Simulation summary

optB88-vdW//rev-vdW-DF2 run on elementary step CH3C(C)O* + * → CH2C(C)O* + H* on Mo(110) (remark: not checked against measurements) finished: reaction energy E_rxn, non-interacting separate adsorbates = -0.20 eV
r²SCAN run on Re in #194, Hf_Re at the (0001) I2 stacking fault (remark: this method missed its lab check) finished: Δγ per 1% of sites (dilute random solution estimate) = -51.0 mJ/m²
r²SCAN+rVV10 run on Al in place of Hf at the head-to-tail 90° domain wall on (011) in polar orthorhombic (Pca21) Hf0.5Zr0.5O2, a twin that exchanges b and c, by the operation (a,c,b), cations ordered in planes that alternate along a, charge -1, defect at (0, 0, 0) of the non-polar parent's cell, one defect per 75 Å² of wall (remark: not checked against measurements; the periodic cell distorts the wall's potential step; the wall slides freely from some places; uncorrected for its images' field, which can attract the wall) finished: defect binding energy at the domain wall, where positive values favor binding = 0.289 eV
ωB97M(2)//PBE0-D3(BJ) run on gas-phase reaction ZnMe(NHiPr) → ZnMe(NH2) + propene (remark: not checked against measurements) finished: single-step barrier height in enthalpy at 298 K = 268.6 kJ/mol
r²SCAN + harmonic transition-state theory run on CW in #187, interstitial H (H_i) diffusion, (001) in-plane diffusion, the slowest direction, tunnelling not included (remark: not checked against measurements) finished: log10 of the diffusion coefficient in m²/s at 100 °C = -25.5, log10 of the diffusion coefficient in m²/s at 400 °C = -16.7, log10 of the diffusion coefficient in m²/s at 800 °C = -12.7, Arrhenius activation energy E_a of diffusion at 400 °C = 1.46 eV, log10 of the diffusion pre-exponential factor D_0 (m²/s) at 400 °C = -5.8
r²SCAN+rVV10 run on hydrogenated amorphous silicon carbonitride (a-SiCN:H, 39 at.% H, Si36N22C28H54 cell), reaction Si-H + H2 → Si-H + H2 of one molecule with one Si-H bond, one representative site: d(Si–H) = 1.5 Å, attacked Si neighbors 1 H + 1 N + 2 C, leaving H neighbors 1 Si (remark: this method missed its lab check on reaction energies; the glass is a bond-switching model; an exchange, so it measures only a rearrangement of the glass) finished: reaction energy (relative to the gas-phase molecule and pristine glass, by-product in the gas phase, negative if exothermic) = 0.00 eV
HSE06 run on HfO2 in #29, vacancy-N pair (V_O–N_O), global-minimum configuration found for each charge state (remark: the supercell may bias an open shell's anisotropy; a charge isn't stable at this strain; not checked against measurements) finished: Fermi level above E_V at which the stable charge state changes between +1 and 0, with +2% biaxial strain in the (001) plane = 4.057 eV
r²SCAN run on O_i near the interfaces of the HfO2/SiO2/Si(001) stack, 3.5 Å into the Si from interface 1, the upper (001) face of Si against SiO2, bonded to 2 Si at charge 0, Fermi level at the VBM of Si, against O2 molecules (remark: one site in one model; not converged with the cell's size; not checked against measurements) finished: E_form(q = 0) = -3.17 eV